{"compound": "CoNi2Ga6", "space_group": "P-3m1, no. 164", "system": "(10-10) slab, 13.8 Å thick", "method": "r²SCAN", "surface energy [J/m2]": 1.52}
{"compound": "Sc3Sb2Te", "space_group": "C2/m", "method": "PBEsol", "density of states within about 0.4 eV of the Fermi level [states/eV per atom]": 0.403}
{"compound": "Fe2Pd6Cu", "space_group": "Fmmm, no. 69", "system": "(100) slab, 3.9 Å thick", "method": "r²SCAN", "surface energy [J/m2]": 1.79}
{"compound": "WNi3Ga2", "space_group": "P4/mmm, no. 123", "method": "MACE-MPA-0 (machine-learned potential)", "volume [Å³/atom]": 12.6}
{"compound": "TaPt2", "space_group": "Immm, no. 71", "system": "V_Ta^{×}, 27-atom host supercell", "method": "PBEsol", "density of states within about 0.4 eV of the Fermi level [states/eV per atom]": 0.554}
{"compound": "SrGe2O5", "space_group": "P-1", "method": "rigid-ion Morse (force field)", "remark": "doubtful", "shear modulus (Hill average) [GPa]": 43.81, "Young's modulus (Hill average) [GPa]": 118.8, "highest zone-centre vibration of the computed cell [cm⁻¹]": 895.8, "Poisson's ratio (Hill average)": 0.356, "longitudinal speed of sound in a polycrystal [km/s]": 6.123, "transverse speed of sound in a polycrystal [km/s]": 2.897}
{"compound": "TiPtSi", "space_group": "Pnma, no. 62", "system": "Li_i^{×}, 24-atom supercell, referenced to the pure elements", "method": "LDA", "remark": "doubtful: it includes the strain energy of another functional's geometry", "defect formation energy [eV]": 2.66}
{"compound": "K2MnCl4Br2", "space_group": "I4/mmm", "method": "HSE06", "largest spin moment on one atom [μB]": 3.319}